Simulation summary

Calculations on ordered Mg₀.₅Zn₀.₅HfO₃ [#146] with PBE+U (remark: doubtful: it includes the strain energy of another functional's geometry) yield a formation energy referenced to the R3c phases of ZnHfO₃ and MgHfO₃ of 0.156 meV/atom.